## Ag1 Bi1 Se1 Te1 (R3m)
HSE06+D3 results
magnetic moment: 0.0 μB/atom

## Mo1 O6 Pb3 (P2_1/m)
HSE results
magnetic moment: 0.0 μB/atom

## Nb1 S4 Tl3 (I-43m)
r2SCAN+rVV10 results
magnetic moment: 0.0 μB/atom

## Ba3 O1 Si1 (R-3c)
r²SCAN results
magnetic moment: 0.0 μB/atom

## Cr1 Pt2 Se2 (P2/c)
r2SCAN+rVV10 results
magnetic moment: 0.0 μB/atom

## C10 Mo4 Sc4 Ta1 Ti1 (R-3m)
r²SCAN results
magnetic moment: 0.0 μB/atom

## Hf1 Pd2 S4 Se2 (P-3m1)
r2SCAN+rVV10 results
magnetic moment: 0.0 μB/atom

## La3YIn4Bi4Sb4 (Pm)
r2SCAN+rVV10 results
magnetic moment: 0.0 μB/atom

## Al2Ge2O7 (C2/c)
r²SCAN results
magnetic moment: 0.0 μB/atom

## Bi2O3 (bismuth trioxide) (C2/m)
r2SCANh results
magnetic moment: 0.0 μB/atom

## Mg2HgCdS4 (Pmm2)
r²SCAN results
magnetic moment: 0.0 μB/atom

## SrB2O4 (strontium metaborate) (Pbcn)
r²SCAN results
magnetic moment: 0.0 μB/atom